Calculated properties

PbCuH4 in P4/mmm; PBEsol; density of states within about 0.2 eV of the Fermi level: 0.198 states/eV per atom; elastic constant C11: 76.47 GPa; elastic constant C12: 90.34 GPa; elastic constant C13: 42.51 GPa; elastic constant C33: 94.79 GPa; elastic constant C44: -11.27 GPa
Ca2 Ge4 Hf1 Mg2 Sc1 in Amm2, #38, -0.8% isotropic strain within the (001) plane; PBEsol; density of states within about 0.2 eV of the Fermi level: 0.368 states/eV per atom; energy relative to the unstrained cell: 1.443 meV/atom; mean in-plane stress, positive in tension: -1.286 GPa